## SiO₂ in I4̄
vdW-DF3-opt1 results
computed band gap: 5.55 eV
expt.: SiO2 (quartz, P3121): band gap 9.3 eV (single crystal, 298 K, indirect)

## CsLuSeTe in R3m
DFT-r2SCAN results
electron effective mass: 0.45 m_e

## Ti₃ReCo₂ in P4/mmm
DFT (LDA) results
volume: 13.1 Å³/atom

## Cd₃Hg₃Se₂Te₄ in Cm, under uniaxial strain of +2.4% in the [010] direction, other dimensions fixed
r2SCAN+rVV10 results
energy relative to the unstrained cell: 3.682 meV/atom
uniaxial stress, positive in tension: 1.488 GPa